Computed values

Task: estimate the r2SCAN+D3(BJ)-ATM result for Cd6Zn2SSe7 (P3m1, No. 156).
Answer: theoretical max. energy gap near EF 1.139 eV and theoretical energy separation between the highest filled and lowest empty states 1.139 eV

Q: What does DFT (LDA) give for Al2PBi (I-42d)?
A: The theoretical max. energy gap near EF is 0.933 eV and the theoretical energy separation between the highest filled and lowest empty states is 0.933 eV.